{"compound": "Ca3NP", "space_group": "P63/mmc", "method": "evGW@r2SCAN", "calculated bandgap energy [eV]": 1.43}